Computed values

CaNiBi2 (space group P4/nmm) by r²SCAN+rVV10 => heat of formation -0.4 eV/atom
Yb5Pt2 (space group C2/c) by r2SCAN => elastic constant C11 75.9 GPa, elastic constant C12 31.0 GPa, elastic constant C13 41.1 GPa, elastic constant C22 63.2 GPa, elastic constant C23 42.9 GPa, elastic constant C33 85.5 GPa